Computed values

[GGA-PBEsol] tetragonal BaPbSe2 (P4/mmm, tetragonal): lowest optical phonon at the zone centre (negative if imaginary) = -54.59 cm⁻¹
[HSE] hexagonal SrCo3AlGa (P63/mmc, hexagonal) (remark: doubtful): volume = 17.8 Å³ per atom
[r²SCAN] Cu3Au-type NbIr3, +3% strain along the [111] axis, no transverse cell relaxation: lowest optical phonon at the zone centre (negative if imaginary) = 111.9 cm⁻¹
[PET-OMat-S (machine-learned potential)] monoclinic Ga3Al2Bi3Sb2 (C2, monoclinic): volume = 32.2 Å³ per atom
[PET-OMat-S (machine-learned potential)] monoclinic ordered SnSe0.2Te0.8 (C2/m, monoclinic): elastic Debye temperature = 187.5 K
[optPBE-vdW] Sc2SnO2 (I4/mmm): calculated band gap = 0.00 eV
[WC] monoclinic Pt2Cl5F3 (Cm, monoclinic) (remark: doubtful: it includes the strain energy of another functional's geometry): energy of formation = -0.70 eV per atom
[r²SCAN] rhombohedral Ba2Mg3Si (R-3m, rhombohedral): resistivity times mean free path, ρλ (along c) = 13.71 10⁻¹⁶ Ω m²
[r2SCAN+D3(BJ)-ATM] rhombohedral YTiN2 (R-3m, rhombohedral): energy of formation = -1.90 eV per atom
[HSE] orthorhombic TaNbMn (Imma, orthorhombic) (remark: doubtful: it relaxed to a cell whose proportions differ from the given one's by over 8%): energy of formation = 0.27 eV per atom
[PBEsol+DMFT] orthorhombic Ti2CoP (Amm2, orthorhombic): calculated band gap = 0.00 eV
[HSE] Na3Ca3AsSb2 (P-62m) (remark: without LO-TO splitting): top optical phonon = 229 cm⁻¹
[vdW-DF-C09] TiSi (P63/mmc): lowest optical phonon at the zone centre (negative if imaginary) = 175.5 cm⁻¹
[r2SCAN+D4] monoclinic Sr4As2ClBr (P2/m, monoclinic), (100)-plane biaxial strain: +2%: calculated band gap = 1.78 eV
[vdW-DF3-opt1] orthorhombic elemental sulfur (Cmcm, orthorhombic), P = 8 GPa: lowest optical phonon at the zone centre (negative if imaginary) = 105.5 cm⁻¹
[MACE-MPA-0 (machine-learned potential)] Sc3Sb2S (P-3m1) (remark: without LO-TO splitting): top optical phonon = 230 cm⁻¹